[rev-vdW-DF2] reaction Rh(CH2CHCHCH2)(Cp)* → Rh(Cp)* + CH2CHCHCH2* on Rh(100) (remark: this method missed its lab check; an adsorbate's ring lies on the surface, and has nearly left its metal; it probably has a faster way to split): ETS − EIS, with the adsorbed reactant as initial state = 0.67 eV
[r2SCAN+rVV10] CuCl(110), top Cu atom (originally bonded to 3 Cl) carrying 1 CF3COO (the surface has 1 Cl fewer), 1.60 nm² cell (remark: the whole slab distorted, so it may not be the real surface): Bader charge of the Cu atom = 0.64 e, sum of the Bader charges of the ligands = -0.77 e, displacement of the Cu atom away from the surface = -0.09 Å, minimum bond length of the Cu atom to the surface = 2.22 Å, number of bonds still linking the Cu atom to the surface = 2
[PBEsol on HSE06 geometries] baddeleyite-type HfO2, Si_Hf–Li_i pair, charge 0, spin 1/2, about C1 symmetry, nucleus: Li with 5 O at 1.90 to 2.21 Å, 1 Si at 2.36 Å and 4 Hf at 2.63 to 2.80 Å, part of the defect, 2.36 Å from the atom with the most spin (remark: this charge is never the stable one): a_iso(⁷Li) = 23.6 MHz, anisotropic ⁷Li hyperfine constant b (A∥ = a + 2b) = 5.08 MHz, ⁷Li quadrupolar coupling constant CQ = -0.10 MHz, net spin within the atom's Voronoi cell = 0.112 electrons
[HSE06 on r2SCAN geometries] amorphous In-Ga-Zn oxide (In:Ga:Zn = 4:1:1), In atom (bonded to 4 O and 1 H; to 5 O without the defect; 2.04 Å from the defect) at an O vacancy holding two H (charge 0; as two H on metals; the missing O was bonded to 4 In; nearest metals In at 2.1 Å, In at 2.2 Å, In at 2.3 Å, In at 2.4 Å and Ga at 3.2 Å) (remark: such values missed their lab check, which had only other elements; a learned potential made the glass; the sign means little, as η is near 1): C_Q (e²qQ/h) of ¹¹⁵In = 146 MHz
[r2SCAN+rVV10//rev-vdW-DF2] BHI2/Mo(111) (remark: the same calculation in rev-vdW-DF2 missed its lab check; some starts fell apart, so it may be short-lived): energy of adsorption (negative = exothermic) = -1.52 eV, ΔEf (vs. HI(g), BH3(g), H2(g)) = -2.78 eV
[optB86b-vdW] parallel bilayer of GaSe-type AlSe on GaSe in AbbA CaaC stacking, sites lettered from the bottom, anions in capitals, strained to a common lattice (remark: not checked against measurements): VBM relative to the vacuum level above = -5.666 eV, conduction band minimum relative to the top vacuum level = -4.070 eV
[PBEsol ΔSCF on r2SCAN+rVV10 geometries] Ru(0001)-(2×2) with 0.25 ML of O in hcp sites, Zn atom (in C2H5Zn; bonded to C, and to 3 Ru of the surface) of reacted ZnEt2 (split into C2H5Zn (on Ru) and C2H5 (on Ru)), coverage 0.57 per nm² (remark: not checked against measurements; other products may be lower): work-function-corrected Zn 2p3/2 core-level shift relative to Zn bonded to 2 C in gaseous ZnEt2 (adsorbate-free surface Φ added) = -1.95 eV
[DFT-r2SCAN] C-type Y2O3, Ca_Y–H_i pair, charge 0, on the Y site with 6 O at 2.28 Å, atom: Y with 6 O at 2.23 to 2.34 Å and 1 H at 2.36 Å, 2.4 Å from the defect: ground-state partial charge on yttrium from Bader analysis = 2.18 e, shift in the QTAIM atomic charge of Y from its value in the defect-free crystal = -0.02 e